DFT-PBEsol gives hexagonal Sc2LuAlO6 [P-6m2] a lowest q = 0 optical phonon frequency ν_opt (minus sign if imaginary) of -150.2 1/cm, an average high-frequency dielectric constant of 4.409, an isotropically averaged refractive index n(λ → ∞) of 2.100 and a ne − no of -0.095.
PET-OMat-S (machine-learned potential) predicts that orthorhombic ordered W0.5Mo0.5 [Cmme] has a lowest q = 0 optical phonon frequency ν_opt (minus sign if imaginary) of 100.1 1/cm.
DFT-PBEsol predicts that rutile TiO2 (+0.75% equibiaxial strain in (001)) (remark: doubtful) has a lowest q = 0 optical phonon frequency ν_opt (minus sign if imaginary) of 25.57 1/cm.
DFT-PBEsol gives rhombohedral ordered Ga0.5Al0.5Sb [R3m] (ε_biax = +2.4% in the (0001) plane, all other strains zero) a lowest q = 0 optical phonon frequency ν_opt (minus sign if imaginary) of 45.19 1/cm.
PET-OMAD-S (machine-learned potential) gives monoclinic ordered W0.25Mo0.75N [P2/m] a lowest q = 0 optical phonon frequency ν_opt (minus sign if imaginary) of -158.9 1/cm.
GFN1-xTB (tight binding) gives TiN (uniaxial strain ε = +1% along [001]) a lowest q = 0 optical phonon frequency ν_opt (minus sign if imaginary) of 264.0 1/cm.
DFT (LDA) predicts that cubic NiCu3 [Pm-3m] has a lowest q = 0 optical phonon frequency ν_opt (minus sign if imaginary) of 195.6 1/cm.
DFT (LDA) gives CaF2-type NiSi2 (uniaxial strain ε = +2% along [111]) a lowest q = 0 optical phonon frequency ν_opt (minus sign if imaginary) of 293.8 1/cm.